{"formula": "yttrium rhodium telluride (Y4RhTe3)", "sg": "Cmmm, no. 65", "xc": "SevenNet-l3i5 (machine-learned potential)", "enthalpy of formation [eV/atom]": -1.20}
{"formula": "SC16 AlAs", "case": "lattice fixed to that of GaAs", "xc": "DFT (LDA)", "computed bandgap [eV]": 0.31, "experimental value": "unstrained AlAs (zinc blende, F-43m): band gap 2.2 eV (300 K)"}